- reaction Ru(chd)* → Ru(cyclo[CH2CHCHCHCHCH])* + H* on Ru(0001), chd: 1,3-cyclohexadiene: RPBE//rev-vdW-DF2 (remark: the barrier may be too low, as DFT didn't follow the whole path) forward activation barrier from the adsorbed reactant 0.59 eV
- the reaction Mo(cyclo[C(CH2CH2)CHCHCHCH])(EtCp)* → Mo(EtCp)* + cyclo[C(CH2CH2)CHCHCHCH]* on Mo(110): RPBE//rev-vdW-DF2 forward activation barrier from the adsorbed reactant 0.02 eV